Computed values

- atomic Br adsorbed on bare anatase TiO2(101), coverage 0.86 per nm²: ωB97M-V//r²SCAN+rVV10 (remark: not checked against measurements) ΔE_ads (negative means binding) -0.30 eV, binding energy relative to ½ Br2 (negative = more stable than ½ Br2) 0.72 eV
- atomic Cl adsorbed on α-cristobalite SiO2(101) with 2.4 OSiMe3 and 2.4 OH per nm², coverage of 0.61 nm⁻²: rev-vdW-DF2//r²SCAN+rVV10 (remark: not checked against measurements; one of several forms of this termination; at best metastable, as a reacted form is lower in r2SCAN+rVV10) ΔE_ads (negative means binding) -0.71 eV, binding energy relative to ½ Cl2 (negative = more stable than ½ Cl2) 0.70 eV
- Si(nPr)Cl3 adsorbed on bare monoclinic WO3(001), non-dissociative adsorption, θ = 0.92 nm⁻²: RPBE-D3//r²SCAN+rVV10 (remark: not checked against measurements; at best metastable, as a reacted form is lower in r2SCAN+rVV10) ΔE_ads (negative means binding) -0.76 eV
- ZnEt2 adsorbed on a free sheet of graphene, coverage 0.77 per nm², intact: RPBE-D3//r²SCAN+rVV10 (remark: not checked against measurements) ΔE_ads (negative means binding) -0.52 eV
- cyclo[C(CH3)CH2CH2CH2CH] surface species on ruthenium (0001): r²SCAN+rVV10//rev-vdW-DF2 (remark: the same calculation in rev-vdW-DF2 missed its lab check) binding energy to the surface (negative if bound) -1.89 eV, formation energy relative to CH4(g) and H2(g) 4.05 eV
- AlHCl2 on Al-terminated γ-TiAl(110): rev-vdW-DF2 (remark: this method missed its lab check) binding energy to the surface (negative if bound) -1.96 eV, formation energy referenced to solid Al and gas-phase HCl and H2 -3.63 eV
- SiH2F2 on the Si-terminated (111) surface of C54-phase TiSi2: optB88-vdW//rev-vdW-DF2 (remark: the same calculation in rev-vdW-DF2 missed its lab check; some starts fell apart, so it may be short-lived) binding energy to the surface (negative if bound) -0.33 eV, ΔEf (vs. HF(g), SiH4(g), H2(g)) -2.92 eV
- AlCl3 adsorbed on Si(100)-(2×1) with one NH2 and one H per dimer, all NH2 on the same side of the row, non-dissociative adsorption, θ = 0.85 nm⁻²: rev-vdW-DF2//r²SCAN+rVV10 (remark: not checked against measurements; counts from the monomer, though the vapour can be largely dimers) ΔE_ads (negative means binding) -1.97 eV
- HCl adsorbed on bare amorphous Al2O3, coverage 0.90 per nm², intact: HSE06-D3//r²SCAN+rVV10 (remark: not checked against measurements; one small patch, and a learned potential made the glass; at best metastable, as a reacted form is lower in r2SCAN+rVV10) ΔE_ads (negative means binding) -0.60 eV
- clean p(2×2) Ge(100) with tilted (buckled) surface dimers and adsorbed TiBr4, non-dissociative adsorption, θ = 0.78 nm⁻²: ωB97M-V//r²SCAN+rVV10 (remark: the same calculation in r2SCAN+rVV10 missed its lab check) ΔE_ads (negative means binding) -1.72 eV
- HCHO on Ni/Si-terminated NiSi(111): optB88-vdW//rev-vdW-DF2 (remark: the same calculation in rev-vdW-DF2 missed its lab check) binding energy to the surface (negative if bound) -2.26 eV, ΔEf (vs. CH4(g), H2O(g), H2(g)) 0.01 eV
- NH3 on the Mo/Si-terminated (110) surface of tetragonal MoSi2: RPBE//rev-vdW-DF2 (remark: the same calculation in rev-vdW-DF2 missed its lab check) binding energy to the surface (negative if bound) -0.71 eV